DFT results

Q: What does r²SCAN give for trigonal Al₂Ti₃Si₂O₁₃ (space group No. 149) (temperature: 300)?
A: The lattice thermal conductivity along the c axis at 300 K (BTE, r2SCAN) is 6.55 W/m·K.

Q: What does r²SCAN give for cubic SrNiH₃ (space group No. 221)?
A: The √⟨v_F²⟩ is 7.04 10⁵ m/s, the intraband plasma frequency for a-axis polarisation is 4.92 eV, the intraband plasma frequency for b-axis polarisation is 4.92 eV and the c-axis plasma frequency is 4.92 eV.

Q: What does rev-vdW-DF2 give for tetragonal barium peroxide?
A: The ρ is 5.69 g/cm³ and the E_compound − E_competing phases is -177 meV/atom.
As measured, it has a density of 5.43 g/cm³ (tetragonal).

Q: What does an independent-particle absorption spectrum (r²SCAN, shifted to HSE06's gap) give for Na4GaAlTa2O10 (space group Pmc21) (gap: HSE06, wavelength: 1550, thickness: 500)?
A: The calculated absorption onset relative to the band gap is 0.57 eV, the optical constant n at 1550 nm is 1.87 and the Δn at 1550 nm is 0.007.

Q: What does r²SCAN give for orthorhombic K₂LiAsO₄ (space group No. 19) (temperature: 300)?
A: The κL along the highest-κ direction at 300 K (r2SCAN, BTE) is 0.92 W/m·K, the average LTC at 300 K excluding isotope scattering, from r2SCAN Boltzmann transport calculations is 0.83 W/m·K, the 4-phonon to total scattering rate ratio for heat-carrying modes (phonon BTE, r2SCAN, 300 K) is 22.0 %, the phonon mean-free-path at a normalised accumulated thermal conductivity of 0.5 at 300 K (Peierls–Boltzmann equation, r²SCAN) is 4.7 nm, the phononic thermal conductivity κph parallel to the crystallographic a axis at 300 K from the BTE at the r2SCAN level is 0.92 W/m·K and the b-axis lattice thermal conductivity at 300 K from the Boltzmann transport equation with r2SCAN is 0.88 W/m·K.

Q: What does r²SCAN+rVV10 give for the (010) surface of Ba2MgAsP (space group Cmc21)?
A: The surface energy γ is 0.78 J/m^2.

Q: What does HSEsol give for hexagonal InGaTe₂ (space group No. 186)?
A: The calculated min. direct gap is 1.02 eV, the ρ is 5.57 g/cm³ and the E_compound − E_competing phases is 23 meV/atom.

Task: estimate the r²SCAN+U result for orthorhombic SrPbMn₂Si₂O₉ (space group No. 29).
Answer: total magnetic moment per atom 0.00 μB per atom

Task: estimate the HSE06 result for orthorhombic LaSiAsP₂ (space group No. 33).
Answer: calculated min. direct gap 0.85 eV

Task: estimate the HSE06 result for BaCaYInTe4 (space group P2/m).
Answer: calculated min. direct gap 1.82 eV

Q: What does r²SCAN+rVV10 give for rhombohedral CaGe₃Te₄ (space group No. 160)?
A: The B0 is 33 GPa.

Q: What does r²SCAN give for orthorhombic AlSi₄As (space group No. 31)?
A: The V/N is 21.1 Å³/atom.